Cu(111) (clean surface), reaction Hf(NMe2)4 → C8H23HfN4* + H* (by C-H scission; Hf(NMe2)4 = tetrakis(dimethylamido)hafnium) at a full inhibitor layer of ethanol (bound by EtOH → C2H5O* + ½ H2; 4.7 per nm²), 1.48 nm² surface unit cell by r2SCAN+rVV10 (remark: not checked against measurements; a product has no bond to the surface, and might desorb; the inhibitors move aside, over an unknown barrier) -> adsorbed-product state energy with respect to the isolated reactants 0.68 eV
a-InZnO (In:Zn = 1:2), O atom (bonded to 1 In and 4 Zn; to 1 In and 3 Zn without the defect; 3.25 Å from the defect) at interstitial H (charge -1; as a hydroxyl; nearest metals Zn at 2.3 Å, Zn at 2.6 Å, Zn at 2.6 Å, Zn at 2.6 Å and Zn at 2.7 Å) by r²SCAN (remark: such values missed their lab check; a learned potential made the glass; it may ionize in a larger cell; metals trap two of the electrons, and in HSE06 such forms are almost never as stable as charge +1; the sign means little, as η is near 1) -> ¹⁷O C_Q 2.21 MHz, asymmetry parameter of the nuclear quadrupole interaction 0.98